Simulation summary

LiMgPO4 in Pnma | r²SCAN+rVV10 | net magnetic moment 0.00 μB/atom
PrMg5 in P6/mmm | r2SCAN meta-GGA (remark: 4f moments left out) | net magnetic moment 0.00 μB/atom
SrSc2O4 in Pnma | r2SCAN meta-GGA | net magnetic moment 0.00 μB/atom
Mn₄Co₃ in R3̄, #148 | r2SCAN meta-GGA | net magnetic moment 1.87 μB/atom